Computed values

Q: What does r²SCAN+SOC give for lead substituting for germanium (Pb(Ge)) in tetragonal SrCo₂GeP in I4mm (1 of 5 replaced) (remark: doubtful: it includes the strain energy of another functional's geometry)?
A: The substitution energy is 1.3 eV.

Task: estimate the TM result for lead substituting for indium (Pb(In)) (site 1 of 2) in rhombohedral In₃Te₄ in R3̄m (1 of 12 replaced) (remark: doubtful: it includes the strain energy of another functional's geometry).
Answer: substitution energy 0.1 eV

Q: What does r2SCAN give for cadmium substituting for gallium (Cd(Ga)) (site 3 of 4) in rhombohedral ordered Ga₀.₈Al₀.₂P₀.₄Sb₀.₆ in R3m (1 of 16 replaced)?
A: The substitution energy is 0.3 eV.

Q: What does rVV10 give for phosphorus substituting for sulfur (P(S)) (site 3 of 7) in trigonal TaMo₃S₇Se in P3m1 (1 of 28 replaced)?
A: The substitution energy is 2.1 eV.

Q: What does PBEsol give for silver substituting for lithium (Ag(Li)) in ferroelectric LN (1 of 8 replaced)?
A: The substitution energy is 4.1 eV.

Q: What does MACE-MPA-0+D3(BJ) (machine-learned potential) give for phosphorus substituting for tellurium (P(Te)) (site 3 of 6) in trigonal MgHg₂Te₃ in P3m1 (1 of 18 replaced)?
A: The substitution energy is 0.9 eV.

Task: estimate the HSE06 result for niobium substituting for titanium (Nb(Ti)) in trigonal TiTa₅Al₂C₄ in P3m1 (1 of 4 replaced).
Answer: substitution energy 0.4 eV

Q: What does PBEsol give for Hg substituting for Zn (site 3 of 3) in Ba4PdZn3 in Pmm2 (1 in 12)?
A: The substitution energy is -0.8 eV.

Q: What does PBEsol give for germanium substituting for aluminum (Ge(Al)) (site 3 of 4) in triclinic Ga₃Al₄As₂Sb₅ in P1 (1 of 8 replaced)?
A: The substitution energy is 1.0 eV.

Q: What does SevenNet-l3i5 (machine-learned potential) give for silver substituting for iridium (Ag(Ir)) (site 2 of 3) in orthorhombic W₂Ir₅Pt in Amm2 (1 of 20 replaced)?
A: The substitution energy is 1.9 eV.

Task: estimate the BEEF-vdW result for sulfur substituting for arsenic (S(As)) (site 1 of 5) in monoclinic In₇As₅Sb₂ in Cm (1 of 15 replaced) (remark: doubtful).
Answer: substitution energy -0.4 eV

Task: estimate the SevenNet-l3i5 (machine-learned potential) result for tin substituting for germanium (Sn(Ge)) (next to 1 Ge, 3 Pd and 5 Zr) in monoclinic Zr₂PdGe₂ in C2/m (1 of 12 replaced).
Answer: substitution energy 0.9 eV

Task: estimate the PET-MAD-S 1.6 (machine-learned potential) result for hafnium substituting for niobium (Hf(Nb)) in trigonal niobium(II) sulfide in P3̄m1 (1 of 18 replaced).
Answer: substitution energy -1.1 eV

Q: What does r2SCAN give for molybdenum substituting for titanium (Mo(Ti)) in tetragonal TiNbSi₂As₂ in P4mm (1 of 4 replaced)?
A: The substitution energy is 0.9 eV.

Task: estimate the MACE-MPA-0 (machine-learned potential) result for tantalum substituting for titanium (Ta(Ti)) in cubic TiFe₄In in F4̄3m (1 of 4 replaced).
Answer: substitution energy 0.4 eV

Q: What does PET-OMat-S (machine-learned potential) give for chromium substituting for tungsten (Cr(W)) in cubic TiV₄W in F4̄3m (1 of 4 replaced)?
A: The substitution energy is 1.1 eV.

Q: What does HSE06 give for Zn substituting for Si (site 4 of 5) in SiC in P3m1 (1 in 20)?
A: The substitution energy is 5.0 eV.

Q: What does r2SCAN give for magnesium substituting for indium (Mg(In)) in tetragonal TiIrRhIn in I4̄m2 (1 of 8 replaced)?
A: The substitution energy is -0.2 eV.

Q: What does HSE06+D3(BJ) give for W substituting for Nb (site 3 of 3) in 4H-NbSe2 in P-6m2 (1 in 12)?
A: The substitution energy is 1.1 eV.

Q: What does PET-OMAD-S (machine-learned potential) give for indium substituting for tin (In(Sn)) in orthorhombic ScCuSnSe₂Te in Cmcm (1 of 6 replaced)?
A: The substitution energy is 0.0 eV.

Task: estimate the optB86b-vdW result for hafnium substituting for titanium (Hf(Ti)) (site 2 of 2) in rhombohedral TiSiC₂ in R3m (1 of 8 replaced) (remark: doubtful: it includes the strain energy of another functional's geometry).
Answer: substitution energy 0.1 eV

Task: estimate the BEEF-vdW result for gold substituting for rhodium (Au(Rh)) in tetragonal Mg₃TiRh₄ in P4/mmm (1 of 16 replaced) (remark: doubtful: it includes the strain energy of another functional's geometry).
Answer: substitution energy 0.1 eV

Q: What does PBEsol give for hafnium substituting for niobium (Hf(Nb)) in tetragonal Sc₂NbSi₂ in P4/mbm (1 of 6 replaced)?
A: The substitution energy is -0.1 eV.

Q: What does optB86b-vdW give for silver substituting for tantalum (Ag(Ta)) in trigonal tantalum disilicide in P3₂12 (1 of 9 replaced) (remark: doubtful: it includes the strain energy of another functional's geometry)?
A: The substitution energy is 3.7 eV.

Q: What does HSE06 give for tellurium substituting for antimony (Te(Sb)) in orthorhombic Cs₂TlSb in Imm2 (1 of 9 replaced) (remark: doubtful: it includes the strain energy of another functional's geometry)?
A: The substitution energy is -0.9 eV.

Q: What does HSE06 give for platinum substituting for palladium (Pt(Pd)) in trigonal Ca₆Pd₂Ge in P31m (1 of 6 replaced)?
A: The substitution energy is -0.5 eV.

Task: estimate the HSE06 result for iron substituting for aluminum (Fe(Al)) (site 1 of 3) in trigonal In₃Al₃NP₅ in P3m1 (1 of 9 replaced) (remark: doubtful: it includes the strain energy of another functional's geometry).
Answer: substitution energy 1.9 eV

Q: What does PET-OMAD-S (machine-learned potential) give for zinc substituting for indium (Zn(In)) (site 4 of 4) in tetragonal Ca₂LaIn₉ in P4/mmm (1 of 18 replaced)?
A: The substitution energy is 0.4 eV.

Q: What does HSE06 give for lithium substituting for gold (Li(Au)) in orthorhombic Au₂Ag₇Sn₃ in Amm2 (1 of 6 replaced)?
A: The substitution energy is -0.6 eV.

Task: estimate the LDA result for Cl substituting for Se (site 1 of 2) in Hg2Zn2SeTe3 in Pm (1 in 4) (remark: doubtful: it includes the strain energy of another functional's geometry).
Answer: substitution energy 0.2 eV

Q: What does LDA give for arsenic substituting for oxygen (As(O)) (site 6 of 7) in monoclinic Zn₂SeMoO₇ in P2₁ (1 of 28 replaced) (remark: doubtful: it includes the strain energy of another functional's geometry)?
A: The substitution energy is 6.4 eV.

Task: estimate the r²SCAN+SOC result for calcium substituting for scandium (Ca(Sc)) in cubic K₂ScRuO₆ in Fm3̄m (1 of 4 replaced).
Answer: substitution energy 3.5 eV